DFT results

| compound | space group | case | method | remark | result |
|---|---|---|---|---|---|
| Si(OH)$_2$F–OSi(OH)$_3$ + H2O (aqueous Si–O cleavage assisted by H$_3$PO$_4$, SiO$_2$ cluster model) | - | extra explicit waters: 3, etchant: 1 M, mechanism: associative | ωB97M-V/SMD//B3LYP-D4 | this method missed its lab check | Gibbs free energy of the reactant complex relative to the separated reactants at 25 °C 22.2 kJ mol⁻¹; Gibbs free energy of the first transition state (Si-O bond formation) relative to the separated reactants at 25 °C 46.6 kJ mol⁻¹; ΔG of the first intermediate (adduct) vs. separated reactants at 25 °C 39.3 kJ mol⁻¹; relative free energy at 25 °C of the adduct formed as the second intermediate, with the sum of the isolated reactants set to zero 49.4 kJ mol⁻¹; Gibbs free energy of the product complex relative to the separated reactants at 25 °C 21.1 kJ mol⁻¹ |
| In-doped wurtzite Ga$_{0.75}$Sc$_{0.25}$N with In on 4.17% of cation sites | - | unstressed single-domain crystal, disorder represented by a single Ga$_{34}$Sc$_{12}$In$_2$N$_{48}$ quasirandom cell | DFT-LDA | not checked against measurements | e33 1.58 C/m2; e31 -0.56 C/m2; e15 -0.30 C/m2; substrate-clamped piezoelectric coefficient (e$_{31}$,f) -1.30 C/m2 |
| hydroxyl-covered MgO(111) bearing 13.1 bridge-bonded OH per nm² | - | S atom (in C2H5S, which has no bond to the surface; bonded to C) of the adsorbed product of the step OH* + EtSH → SEt* + H2O, 1.09 nm⁻² coverage | HSE06 ΔSCF on r²SCAN+rVV10 geometries | its lab check passed, but had no case like this; the product may have lower forms | binding energy E$_b$ of the sulfur 2p3/2 level with respect to the vacuum level of the surface without adsorbates (calibrated to one measured line) 164.01 eV |
| gas-phase reaction Mo(NtBu)2(OiPr)2 → Mo(NtBu)2(OH)(OiPr) + propene | - | - | transition-state theory on ωB97M-V//PBE0-D3(BJ) | not checked against measurements | log10 of the HPL rate constant k∞ in s⁻¹ at 200 °C -13.4; log10 of the HPL rate constant k∞ in s⁻¹ at 300 °C -8.6; log10 of the HPL rate constant k∞ in s⁻¹ at 400 °C -5.2 |
| formation of adsorbed atomic Al and adsorbed N(CH$_3$)$_3$ from Al(N(CH$_3$)$_3$)* on Cu(111) | - | - | harmonic transition-state theory on rev-vdW-DF2 | this method missed its lab check on barriers | log₁₀ of the forward rate constant k$_f$ (s⁻¹) at 200 °C 5.4; log₁₀ of the forward rate constant k$_f$ (s⁻¹) at 300 °C 6.8; log₁₀ of the forward rate constant k$_f$ (s⁻¹) at 400 °C 7.8; log10 of the reverse rate coefficient in s⁻¹ per surface site at 300 °C, for unit coverages of the reacting species 10.0 |
| amorphous mixed oxide of indium, gallium and zinc in the atomic proportions 10:1:1 | - | O atom (neighbours In at 2.11 Å (which has 4 O), In at 2.18 Å (6 O), In at 2.24 Å (6 O), In at 2.49 Å (7 O); 3.71 Å from the defect) at an O vacancy (charge +1; the missing O was bonded to 4 In; nearest metals In at 2.2 Å, In at 2.3 Å, In at 2.4 Å and In at 2.7 Å) | HSE06 on r²SCAN geometries | a learned potential made the glass; it may ionize in a larger cell; this form is never the stable one in HSE06 | site-projected s spin magnetisation (PAW sphere) 0.003 electrons; α minus β p-electron population in the atom's PAW sphere 0.033 electrons |
| VN | P-6m2 | Ru diffusion by exchange with a vacancy, replacing vanadium, with a vanadium-site vacancy as its partner | RPBE on r²SCAN geometries | not checked against measurements; activation energies built on it missed their lab check | activation energy for migration in the [001] direction 2.72 eV; upper bound on the barrier to 3D long-range migration, E$_m$ 3.18 eV; peak energy of the highest impurity–vacancy exchange step, measured from the most strongly bound impurity–vacancy pair 1.19 eV |
| near-interface oxygen vacancy in a-Al$_2$O$_3$/a-InGaZnO$_4$ | - | 5.1 Å into the amorphous Al2O3 from interface 1, total charge +1, reaction: H in the O vacancy → the vacancy + H on a nearby anion | HSE06 + transition-state theory with a kT/h prefactor | one path at one site in one model; not checked against measurements | log10 of the forward rate constant (s⁻¹) from the ZPE-corrected barrier at 125 °C -15.9; log10 of the forward rate constant (s⁻¹) from the ZPE-corrected barrier at 400 °C -3.9; zero-point-corrected log10 of the reverse reaction rate in s⁻¹ at 125 °C 6.1; zero-point-corrected log10 of the reverse reaction rate in s⁻¹ at 400 °C 9.1 |
| c-Si | - | As–Zn defect pair (As$_{Si}$–Zn$_{Si}$), charge 0, spin 1/2, about Cs symmetry, nucleus: Si with 4 Si at 2.36 to 2.37 Å, 2.36 Å from the atom with the most spin, mean of 2 alike | r²SCAN on HSE06 geometries | the isotropic part lacks core polarization | isotropic part of the ²⁹Si hyperfine tensor -10.8 MHz; silicon-29 dipolar hyperfine coupling constant (A∥ − A$_{iso}$)/2 -4.64 MHz |
| layer of hydrogen atoms adsorbed on the silicon-terminated (021) face of ZrSi$_2$ (indexed with c < a < b) | - | A = 0.92 nm² | harmonic free energies on RPBE//rev-vdW-DF2 | not checked against measurements; rough, and ignores reactions | equilibrium θ under H$_2$ (10 Pa, 200 °C) 0.0 per nm²; equilibrium θ under H$_2$ (10 Pa, 300 °C) 0.0 per nm²; equilibrium θ under H$_2$ (10 Pa, 400 °C) 0.0 per nm² |
| ZnSe | F-43m | Lomer dislocation, 1/2⟨110⟩(001) slip system, line along ⟨110⟩, most stable core structure found, dipole array with a core–core distance of 19 Å | dielectric-dependent r²SCAN hybrid on r²SCAN geometries | not checked against measurements; the crystal between the cell's cores is strongly sheared | E/L (core + elastic), Se/Zn core average 1.065 eV/Å |
| a free-standing (010) film of 4 cation layers cut from polar orthorhombic (Pca21) Hf0.5Zr0.5O2 | - | polar axis c, Hf and Zr in alternate planes, with 2 H2O taken up on each face per 27 Å² cell | PBEsol on r²SCAN+rVV10 geometries | the same calculation in r2SCAN+rVV10 missed its lab check | surface energy (mean of both faces, relative to the crystal and free H2O at 0 K) -0.1 J m⁻²; ΔE$_{ads}$ per H$_2$O vs. the bare slab (exothermic if negative) -1.603 eV |
| Hf$_{0.5}$Zr$_{0.5}$O$_2$:La,Ge (antipolar Pbca, La = 6.25% of cations, Ge = 3.12% of cations, compensating V_O = 1.56% of O sites) | - | stress-free, Zr$_{15}$Hf$_{14}$La$_2$GeO$_{63}$ SQS supercell, one configuration | r²SCAN+rVV10 | - | effective coordination number of lanthanum 6.7; mean bond distance of La to its bonded neighbours 2.400 Å; effective coordination number of hafnium 6.6; mean bond distance of Hf to its bonded neighbours 2.127 Å; effective coordination number of zirconium 6.7; mean bond distance of Zr to its bonded neighbours 2.150 Å |
| an N dangling bond (backed by three Ga) near the interface of Si3N4 on the polar faces of GaN | - | 0.9 Å into the GaN from interface 2, the N face, (000-1), of GaN against Si3N4, total charge 0, reaction: N• + H2 → N-H + H | HISS + transition-state theory with a kT/h prefactor | one path at one site in one model; the released atom ends up bonded, not free; an end point may not be fully relaxed; more than one step, with one saddle converged; not checked against measurements | log10 of the forward rate constant (s⁻¹) from the ZPE-corrected barrier at 125 °C 9.3; log10 of the forward rate constant (s⁻¹) from the ZPE-corrected barrier at 400 °C 11.0 |
| Cu$_2$O(100) with a bridging OH density of 5.6 nm⁻², as a model of the native oxide on Cu | - | reaction Ru(tmm)(CO)3 → Ru(tmm)(CO)2* + CO (Ru(tmm)(CO)3 = tricarbonyl(trimethylenemethane)ruthenium) at a full inhibitor layer of 3-hexyne (bound by hexyne + H* → C6H11*; 2.8 per nm²), A = 1.43 nm², P = 10 Pa | transition-state theory on optB88-vdW//r²SCAN+rVV10 | not checked against measurements; a higher saddle may lie on the way; an unconfirmed saddle; with estimated vibrations | Arrhenius activation energy of the reaction from the adsorbed state at 250 °C 2.63 eV; base-10 logarithm of the unimolecular rate constant from the adsorbed state in s⁻¹ at 250 °C -12.9; log10 of the reverse rate constant in s⁻¹ at 250 °C 13.0; log10 of the probability of reaction per gas-surface collision at 250 °C -25.2 |
| Si$_4$O$_5$N$_2$ in non-crystalline form | - | one NO molecule, min.-energy site, 1 cell, d(center–nearest atom) = 2.79 Å in pristine glass, min. contact d(N···O) = 2.72 Å | rev-vdW-DF2 on r²SCAN+rVV10 geometries | not checked against measurements; a learned potential made the glass; the search can miss sites where the gas takes an electron or reacts; a structure isn't fully relaxed | E(host + dissolved gas) − E(host) − E(free gas) -0.15 eV |